Computed values

vacant Si site near the interface of SiO₂ on 4H-SiC(11̄00), in 4H-SiC, 2.8 Å from interface 1, site coordinated by 4 C by HISS (remark: one site in one model; the same calculation in HSE06 missed its lab check) -> effective correlation energy U (charge -2) 0.58 eV, effective correlation energy U (charge -3) 0.71 eV
In vacancy close to the In₀.₅Ga₀.₅As(110)/Al₂O₃ interface, 2.6 Å from interface 2 on the In₀.₅Ga₀.₅As side, lower In₀.₅Ga₀.₅As (110) abutting Al₂O₃, 4×As coordination by HISS (remark: one site in one model; the defect moves or rebonds away from this site; includes a wider rearrangement of the stack; the same calculation in HSE06 missed its lab check) -> effective correlation energy U (charge +1) 1.40 eV
interstitial-type N defect near the boundary of non-crystalline HfO₂ on non-crystalline InGaZn₄O₇, 0.6 Å into the amorphous HfO2 from interface 2, bonded to 3 O at charge +5, bonded to 1 Hf + 1 In + 1 O + 1 Zn at charge -1 by HISS (remark: one site in one model; includes a wider rearrangement of the stack; not converged with the cell's size; its depth differs with its charge; the same calculation in HSE06 missed its lab check) -> effective correlation energy U (charge +4) 0.50 eV, effective correlation energy U (charge +3) 0.65 eV, effective correlation energy U (charge +2) 0.45 eV
In vacancy near the heterointerface of In₀.₅Ga₀.₅As grown pseudomorphically on InP(001), 8.1 Å inside the In₀.₅Ga₀.₅As layer from interface no. 1, 4-fold As coordination by DFT-r2SCAN (remark: one site in one model; the same calculation in HSE06 missed its lab check) -> effective correlation energy U (charge -2) 0.22 eV